Computed values

1. low-density a-InGaZnO4 (ρ = 4.75 g/cm³), O atom (bonded to 1 In and 2 Ga; to 1 In, 1 Ga and 1 Zn without the defect; 2.60 Å from the defect) at an O vacancy (charge +2; the missing O was bonded to 1 In, 1 Ga and 1 Zn; nearest metals Ga at 2.1 Å, In at 2.5 Å, Zn at 2.5 Å, In at 3.3 Å and Ga at 3.4 Å): HSE06 on r2SCAN geometries (remark: such values missed their lab check; a learned potential made the glass) ¹⁷O quadrupole coupling constant (C_Q) 5.12 MHz